First-principles data

1. oxygen vacancy (V_O) in the vicinity of the Al$_{2}$O$_{3}$/Si(001) interface, 6.7 Å into the amorphous Al2O3 from interface 1, the upper (001) face of Si against Al2O3, at a site bonded to 3 Al: HSE06 hybrid DFT (remark: one site in one model; a metastable level; includes a wider rearrangement of the stack; not converged with the cell's size; a lower structure may be missing; this method missed its lab check) +2/+1 CTL with respect to the VBM of Si 0.55 eV, (+2/+1) charge transition level below the CBM of Si 0.58 eV, E$_{t}$ − E$_{v}$ (+2/+1), a-Al$_{2}$O$_{3}$ 3.27 eV, (+2/+1) charge transition level below the CBM of amorphous Al$_{2}$O$_{3}$ 2.17 eV
2. gas-phase silylation reaction Al(CH$_{3}$)$_{3}$ + SiH$_{4}$ → Al(SiH$_{3}$)(CH$_{3}$)$_{2}$ + CH$_{4}$: r2SCAN-D4//ωB97X-D3(BJ) (remark: not checked against measurements) ΔH$_{rxn}$ at 298 K -6.5 kJ mol⁻¹